crystal & symmetry & theory & atomic volume [Å^3/atom] \\
\hline
MnGa14AlO24 & P1 & r2SCAN & 10.5 \\